Computed values

1. Mo (Im-3m), complex of an interstitial N atom and a substitutional P_Mo defect, 108-site supercell, 2.84 Å apart, sharing no host neighbours, N beside 5 Mo: r2SCAN meta-GGA displacement of P from the ideal lattice site 0.38 angstrom